First-principles data

| Compound | System | Functional | Remark | Result |
|---|---|---|---|---|
| Ge dangling bond back-bonded to three Si atoms near the SiO2/relaxed Si0.75Ge0.25(001) interface | Si0.75Ge0.25 side of interface 2, d = 0.6 Å | TASK | one site in one model; one charge is only metastable; the same calculation in HSE06 failed its lab check on Si and SiC | +1/0 trap level above the Si0.75Ge0.25 valence band edge -0.87 eV |
| a Si dangling bond (backed by two Si and one Ge) near the interface of HfO2/SiO2 on Si0.75Ge0.25(001) strained to Si | 0.5 Å into the Si0.75Ge0.25 from interface 1, the upper (001) face of Si0.75Ge0.25 against SiO2 | TASK | one site in one model; one charge is only metastable; the same calculation in HSE06 failed its lab check on Si and SiC | +1/0 trap level above the Si0.75Ge0.25 valence band edge -0.45 eV |
| V_Si near the fully strained Si0.75Ge0.25/Si(001) heterointerface | depth 3.4 Å in Si (interface 1), site coordinated by 4 Si | HISS | one site in one model; a nearby site is lower; a lower state of another sort isn't counted; the same calculation in HSE06 missed its lab check | +1/0 trap level above the Si0.75Ge0.25 valence band edge 0.20 eV; 0/-1 trap level above the Si0.75Ge0.25 valence band edge 0.61 eV |